DFT results

formula, space group, system, method, remark, result
NaCd2GaO4, I-42m, -, DFT-PBEsol, doubtful, "orientationally averaged electronic relative permittivity ε_r,∞ 4.666; directionally averaged long-wavelength refractive index 2.160"
BaMgSbH, P4/nmm, -, DFT-PBEsol, doubtful, "orientationally averaged electronic relative permittivity ε_r,∞ 9.713; directionally averaged long-wavelength refractive index 3.117"
Mg2SnTe4, I-42m, -, DFT-PBEsol, doubtful, "orientationally averaged electronic relative permittivity ε_r,∞ 8.336; directionally averaged long-wavelength refractive index 2.887"
Ta2Pt2AlIn, P-4m2, -, DFT (LDA), doubtful, "orientationally averaged electronic relative permittivity ε_r,∞ 22.39; directionally averaged long-wavelength refractive index 4.731"
CuAl3P2S2, P-4m2, -, DFT-PBEsol, doubtful, "orientationally averaged electronic relative permittivity ε_r,∞ 7.622; directionally averaged long-wavelength refractive index 2.761"
MgPb2Zn3Te6, Pmm2, -, DFT-PBEsol, doubtful, "orientationally averaged electronic relative permittivity ε_r,∞ 9.442; directionally averaged long-wavelength refractive index 3.073"
CuAu-type InGaP2, -, -2.4% (001) biaxial strain, DFT-PBEsol, doubtful, "orientationally averaged electronic relative permittivity ε_r,∞ 11.16; directionally averaged long-wavelength refractive index 3.340"
Ba2ScTaO6, P4/mmm, -1% [001] uniaxial strain, DFT-PBEsol, doubtful, "orientationally averaged electronic relative permittivity ε_r,∞ 5.181; directionally averaged long-wavelength refractive index 2.276"
Bi6TeO12, R-3, -, HLE16, -, "orientationally averaged electronic relative permittivity ε_r,∞ 5.051; directionally averaged long-wavelength refractive index 2.248; n_e − n_o 0.142"
ScInBr6, Fm-3m, -, DFT-PBEsol, doubtful, "orientationally averaged electronic relative permittivity ε_r,∞ 4.695; directionally averaged long-wavelength refractive index 2.167"
Na2ScH5, P4/mmm, -, DFT-PBEsol, doubtful, "orientationally averaged electronic relative permittivity ε_r,∞ 3.514; directionally averaged long-wavelength refractive index 1.875"
RbAu2PSe4, I222, -, DFT-PBEsol, doubtful, "orientationally averaged electronic relative permittivity ε_r,∞ 7.302; directionally averaged long-wavelength refractive index 2.702"
zinc metastannate (ZnSnO3), R32, -, DFT-PBEsol, doubtful, "orientationally averaged electronic relative permittivity ε_r,∞ 4.868; directionally averaged long-wavelength refractive index 2.206"
RbLiHgTe2, I-4m2, -, DFT-PBEsol, doubtful, "orientationally averaged electronic relative permittivity ε_r,∞ 8.031; directionally averaged long-wavelength refractive index 2.834"
sodium selenoantimonate (Na3SbSe4), I-43m, in the unit cell of Na3SbS4, DFT-PBEsol, doubtful, "orientationally averaged electronic relative permittivity ε_r,∞ 7.826; directionally averaged long-wavelength refractive index 2.798"
YGaH6, Fm-3m, -, AK13, -, "orientationally averaged electronic relative permittivity ε_r,∞ 3.198; directionally averaged long-wavelength refractive index 1.788; n_e − n_o 0.000"
K2BiSbO4, C2, -, r2SCAN+D3(BJ), -, "orientationally averaged electronic relative permittivity ε_r,∞ 3.771; directionally averaged long-wavelength refractive index 1.942"
Tl3AsS3, R3m, -1.6% biaxial strain in the (0001) plane, DFT-PBEsol, doubtful, "orientationally averaged electronic relative permittivity ε_r,∞ 11.76; directionally averaged long-wavelength refractive index 3.430"
Sr2AsF, R-3m, -, DFT-PBEsol, doubtful, "orientationally averaged electronic relative permittivity ε_r,∞ 6.511; directionally averaged long-wavelength refractive index 2.552"
MgLi2PbS4, I-42m, -, DFT-PBEsol, doubtful, "orientationally averaged electronic relative permittivity ε_r,∞ 5.649; directionally averaged long-wavelength refractive index 2.377"
potassium hexafluoroantimonate (KSbF6), Fm-3m, +0.5% [001] uniaxial strain, DFT-PBEsol, -, "orientationally averaged electronic relative permittivity ε_r,∞ 1.660; directionally averaged long-wavelength refractive index 1.289; n_e − n_o -0.001"
AlNbF8, Amm2, -, N12, -, "orientationally averaged electronic relative permittivity ε_r,∞ 2.065; directionally averaged long-wavelength refractive index 1.437"
Rb3NbSeTe3, R3m, -, DFT-PBEsol, doubtful, "orientationally averaged electronic relative permittivity ε_r,∞ 5.194; directionally averaged long-wavelength refractive index 2.279"
MgZn3O4, Pm, +0.75% [001] uniaxial strain, DFT-PBEsol, doubtful, "orientationally averaged electronic relative permittivity ε_r,∞ 4.415; directionally averaged long-wavelength refractive index 2.101"